Calculated properties

compound, space group, theory, average volume per atom [A^3/atom]
ScHfSnN, P-6m2, r2SCAN, 16.7
Lu2S2Te, "Immm, no. 71", PBEsol, 27.2
CaZrF6, Cmme, PBEsol, 12.7
Ag2MgSnTe4, "I-4, no. 82", SevenNet-l3i5 (machine-learned potential), 34.4